First-principles data

Si vacancy near the interface of SiO2 on 4H-SiC(11-20), site 2.3 Å into 4H-SiC from slab interface 1 by TASK (remark: one site in one model; the same calculation in HSE06 missed its lab check) => transition level above valence band of 4H-SiC (-2/-3) 2.78 eV
As dangling bond (backed by one Al, one Ga and one In) with S in place of the As near the interface of Al2O3 on As-terminated In0.5Ga0.5As(001), in In0.5Ga0.5As, 0.8 Å from the lower As-terminated In0.5Ga0.5As(001)/Al2O3 interface (no. 2) by HISS (remark: one site in one model; the defect moves or rebonds away from this site; not checked against measurements) => passivation reaction energy (negative if exothermic) exchanging atoms with orthorhombic S8 and grey As (Fermi level at mid-gap of In0.5Ga0.5As) -1.03 eV
first transition state in the aqueous cleavage of the Si-C bond of Si(OH)3-CH2SiH3 (a cluster model of SiC or SiCO) by water (helped by NH3), 3 further explicit waters, etchant at 1 mol/L, associative path; at this point: Si-O forms and H transfer by B3LYP-D4/C-PCM => Si-C distance (bond to the leaving group) 1.872 Å, magnitude of the imaginary frequency 577 cm-1, Si-O distance (forming bond) 2.024 Å, angle between the forming bond and the bond to the leaving group 86 degrees
(3-aminopropyl)triethoxysilane adsorbed on α-cristobalite SiO2(101) with 4.9 single silanols per nm², 0.61 intact molecules per nm² by ωB97M-V//r2SCAN+rVV10 (remark: the same calculation in r2SCAN+rVV10 missed its lab check) => adsorption energy (negative if bound) -1.54 eV